Computed values

Pt (space group Fm-3m), Fe on Pt's site at the coherent twin boundary on (111); PBEsol on r²SCAN geometries (remark: not checked against measurements); segregation energy at the site closest to the fault plane (negative = bound) 0.011 eV; segregation energy at the lowest-energy site near the fault (negative = bound) -0.020 eV
CdSe (space group P63mc), Sb on Se's site at the I2 stacking fault on (0001), charge -1; r²SCAN (VASP) (remark: not checked against measurements; uncertain by about 0.01 eV from the potential step across the fault); dopant segregation energy at the site closest to the fault plane, taken from the side of the polar fault with the lower dopant energy, negative values meaning segregation is favored 0.004 eV; dopant segregation energy at the most favorable site near the fault, taken from the side of the polar fault with the lower dopant energy, negative values meaning segregation is favored -0.007 eV
Co/Si-terminated CoSi(100) with one Co atom 0.1 Å below the surface replaced by Nb; r²SCAN+rVV10 on rescaled rev-vdW-DF2 geometries (remark: the same calculation in rev-vdW-DF2 missed its lab check on pure metals; the slab may have a lower magnetic state); solute segregation energy (zero at the corresponding site 4.3 Å deep, negative where this site is more stable) -1.93 eV
Os (space group P63/mmc, hexagonal), rhenium on an osmium site at an I2-type (0001) stacking fault; RPBE on r²SCAN geometries (remark: not checked against measurements); segregation energy at the site closest to the fault plane (negative = bound) 0.045 eV; segregation energy at the lowest-energy site near the fault (negative = bound) -0.011 eV